AuSn₂ (C2/c); OFR2; DOS near EF (about ±0.2 eV): 0.415 states/eV per atom